Simulation summary

* ZrO2 in the tetragonal P42/nmc structure with Mg replacing 6.25% of the cations, charge-balanced by vacancies on 3.12% of the O sites, lattice-matched to the polar phase's (001) plane under -2% biaxial strain, own minimum-energy orientation, cation disorder from a single Zr30Mg2O62 SQS: GGA-PBEsol (remark: not checked against measurements) shortest lattice parameter of the pseudocubic cell 4.955 Å, intermediate pseudo-cubic cell parameter 5.123 Å, largest pseudocubic lattice parameter 5.163 Å
* bond scission in SiCl3I* yielding SiCl2I* + Cl* on Si-terminated HfSi(210) (axes chosen so that b < c < a): optB88-vdW//rev-vdW-DF2 (remark: the same calculation in rev-vdW-DF2 missed its lab check; an adsorbate has partly split; it probably has a faster way to split; no saddle was found on the path) E_max(proposed path) − E(adsorbed reactant) 0.01 eV
* amorphous InGaZnO4, O atom (bonded to 1 In, 1 Ga and 2 Zn; 2.72 Å from the defect) at an O vacancy holding two H (charge +2; as one H on metal and a hydroxyl; the missing O was bonded to 1 In and 2 Ga; nearest metals Ga at 1.9 Å, Ga at 2.1 Å, In at 2.3 Å, Zn at 2.9 Å and Zn at 3.1 Å): HSE06 on r2SCAN geometries (remark: such values missed their lab check; a learned potential made the glass; includes a lasting rearrangement of the glass) electric quadrupole coupling constant C_Q of the O-17 nucleus -2.43 MHz
* amorphous Al2O3 surface bearing 7.2 OH groups per nm², reaction O-H* + Ru(EtCp)2 → O-Ru(EtCp)* + EtCpH (Ru(EtCp)2 = bis(ethylcyclopentadienyl)ruthenium) at a full inhibitor layer of aniline (bound by aniline + OH* → C6H6N* + H2O; 4.5 per nm²), less one molecule per cell,, 1.11 nm² surface unit cell: HSE06-D3(BJ)//r2SCAN+rVV10 (remark: not checked against measurements; a surface atom is drawn up, over an unknown barrier; from a constrained structure, not a true saddle; one patch of a glass that a learned potential made; the slab has a lower form) apparent activation energy relative to the separated reactants 4.27 eV, ΔE_TS, inhibited minus uninhibited surface, each at its best site 3.31 eV